Calculated properties

Calculations on interstitial hydrogen near the SiO₂-on-Si₀.₇₅Ge₀.₂₅(110) interface, Si₀.₇₅Ge₀.₂₅ strained to Si (0.1 Å into the Si0.75Ge0.25 from interface 2, bonded to 2 Si at charge +1, bonded to 1 Si at charge -1) with HISS (remark: one site in one model; a metastable level in HSE06; its depth differs with its charge; the same calculation in HSE06 missed its lab check) yield a trap energy ET − EV for the +1/0 transition, with respect to the Si₀.₇₅Ge₀.₂₅ valence band of 0.88 eV.

With HISS, we obtain for a Si vacancy with added 2 H near the interface of HfO2/SiO2 on Si0.75Ge0.25(001) strained to Si (3.1 Å into the Si0.75Ge0.25 from interface 1, the upper (001) face of Si0.75Ge0.25 against SiO2) (remark: one site in one model; the same calculation in HSE06 missed its lab check) a trap energy ET − EV for the 0/-1 transition, with respect to the Si₀.₇₅Ge₀.₂₅ valence band of 0.88 eV.